DFT results

| crystal | symmetry | case | functional | result |
|---|---|---|---|---|
| Co2HfSi2 | I4/mmm | - | WC | electronic DOS in a window of about ±0.2 eV centered on the Fermi energy 0.509 states/eV per atom |
| Ca$_{3}$SeC$_{3}$ | No. 187 | -1% biaxial strain in the (0001) plane | hybrid DFT (HSE06) | lattice parameter a 4.044 Å; length of lattice vector c 9.271 Å; ρ 2.976 g cm⁻³; average nearest-neighbor distance 2.116 Å; smallest first-neighbour distance of carbon 1.325 Å; largest C–ligand distance in the first coordination shell 1.325 Å |
| LiPbNO | No. 160 | on the lattice of LiGeNO | r2SCANh | theoretical energy band gap 1.0 eV |
| A15 niobium stannide | - | -1% uniaxial strain along [111] | DFT-PBEsol | electronic DOS in a window of about ±0.2 eV centered on the Fermi energy 1.446 states/eV per atom; ΔE vs. the undeformed cell 0.551 meV/atom; uniaxial stress σ (positive in tension) -0.835 GPa |